Calculated properties

Compound, System, Functional, Remark, Result
low-density a-InGaZnO4 (ρ = 5.53 g/cm³), "Zn atom (bonded to 4 O at 1.88 to 2.20 Å), defect-free, quenched sample 2", HSE06 on r2SCAN geometries, such values missed their lab check; a learned potential made the glass, ⁶⁷Zn quadrupolar coupling constant C_Q 29.2 MHz
MoO(ads) on Si-terminated t-MoSi2(112) (O precoverage = 12.1 nm⁻²), 1.24 nm² cell, rev-vdW-DF2, "the surface itself rearranges; the layer rearranges into a higher form than its reference, and a lower one may exist; an adsorbed atom has sunk below the surface; the layer has a lower arrangement that the search missed; may include a further rebuilding of the surface", adsorbate net charge from Bader charge analysis -0.62 e; change in surface work function after adsorption 0.20 eV; highest harmonic wavenumber of the adsorbate 675 cm-1
gaseous Ru(cyclo[C(CH(CH3)2)CHCHC(CH2)CHCH])(chd), "chd: 1,3-cyclohexadiene", ωB97M-V//ωB97X-D3(BJ), -, 2S+1 (ground state) 2
SO2 on Si(111) whose top Si atoms each carry one H, "coverage 0.87 per nm², intact", HSE06-D3//r2SCAN+rVV10, not checked against measurements, ΔE_ads (negative means binding) -0.23 eV
MnP-type palladium monosilicide, -, LAK, not checked against measurements, "SF, summed over both spins 22.4 Å⁻²; average carrier speed at the Fermi level 8.49 ×10⁵ m/s; Fermi-level DOS per atom 0.250 states/(eV atom)"
amorphous phase of In-Ga-Zn-O with 1:1:4 cation stoichiometry, "In atom (bonded to 5 O; 3.67 Å from the defect) at interstitial H (charge -1; as H on metal; nearest metals Zn at 1.7 Å, In at 1.8 Å, Zn at 2.6 Å, Ga at 3.2 Å and Zn at 3.2 Å)", r²SCAN, "such values missed their lab check, which had only other elements; a learned potential made the glass; usually not the lowest form at this charge", quadrupole coupling constant C_Q of ¹¹⁵In -273 MHz; EFG tensor asymmetry 0.66
the reaction CH3N* → CH2N* + H* on Mo(321), -, rev-vdW-DF2, this method missed its lab check, activation energy from the adsorbed reactant 0.46 eV
gas-phase dissociative electron attachment e⁻ + GaH(OMe)2 → GaH(OMe)⁻ + OCH3, -, B2GP-PLYP-D3(BJ)//ωB97X-D3(BJ), not checked against measurements, reaction threshold energy from thermochemistry at 0 K 2.50 eV
amorphous In-Ga-Zn oxide (In:Ga:Zn = 5:1:3), "O atom (neighbours Zn at 1.98 Å (which has 5 O), Zn at 2.06 Å (4 O), In at 2.13 Å (5 O), In at 2.17 Å (6 O)), defect-free, quenched sample 1", HSE06 ΔSCF on r2SCAN geometries, not checked against measurements; a learned potential made the glass, O 1s XPS binding energy shift vs. the mean over O atoms in the defect-free film 0.43 eV
formation of SiI2* and Me-amd* from SiI2N(C(CH3)(NCH3))(CH3)* on the Ni-terminated (100) facet of δ-Ni2Si (indexed with b < a < c), "Me-amd: N,N'-dimethylacetamidinate", harmonic transition-state theory on RPBE//rev-vdW-DF2, "the barrier may be too low, as DFT didn't follow the whole path", log10(kf/s⁻¹) at 200 °C 11.4; log10(kf/s⁻¹) at 300 °C 11.7; log10(kf/s⁻¹) at 400 °C 11.9
AlCp adsorbed on Al/Co-terminated CoAl(110), -, detailed balance with unit sticking on RPBE//rev-vdW-DF2, the same calculation in rev-vdW-DF2 missed its lab check on binding energies, base-10 logarithm of the desorption rate constant in s⁻¹ at 200 °C -7.5; base-10 logarithm of the desorption rate constant in s⁻¹ at 300 °C -3.4; base-10 logarithm of the desorption rate constant in s⁻¹ at 400 °C -0.5
cubic zinc telluride, "H_i, in its lowest form at each charge", DD-r2SCAN, not checked against measurements, "relaxation volume in charge state +1 with the Fermi level at the valence band maximum 18.3 Å^3; defect relaxation volume in charge state +1 at EF = E_CBM 35.2 Å^3; dΔE_f/dε for (001) in-plane biaxial strain (positive in tension), q = +1, εF = 0 at the VBM -53 meV/%; dE_f/dε for uniaxial stress ∥ [110] (ε > 0 in tension, q = +1, EF = E_VBM, min. over orientations) -33 meV/%; upper limit over orientations of the formation energy vs. tensile strain slope, uniaxial stress along [110], charge +1, Fermi energy at the valence band edge -20 meV/%"
vapor-phase ligand metathesis of BCl3 with Al(CH3)3 giving BCl2CH3 and Al(CH3)2Cl, -, PW6B95-D3(BJ)//ωB97X-D3(BJ), not checked against measurements, singlet TS enthalpy relative to isolated reactants (T = 298 K) -1.8 kJ/mol
free pair of neutral sulfur and tin atoms, "lowest electronic state found, relative to the separate atoms", scalar-relativistic Hartree-Fock, not checked against measurements, V(r = 2 Å) -1.975 eV
C5H7NO4²⁻ dissolved in water, "singlet; ligand, in any protonation state: L-glutamate", B3LYP-D4/C-PCM with 12 explicit outer waters, -, mean number of solute–H···OH₂ hydrogen bonds to the outer waters 0.7; mean number of H-bonds accepted by the solute from the outer waters 9.7
bare RuO2(110), surface O atom (bonded to 3 Ru; 2.4 Å below the surface's top heavy atom; one of 6 alike), r2SCAN+rVV10, -, smallest bond length d(O–Ru) 1.93 angstrom; longest O-Ru bond distance 2.04 angstrom